Simulation summary

formula & symmetry & case & functional & effective mass of electrons [m0] \\
\hline
Mo₂S₃Se₅W₂ & Cm & +2% equibiaxial strain in (100), other strain components zero & GFN1-xTB (tight binding) & 0.72 \\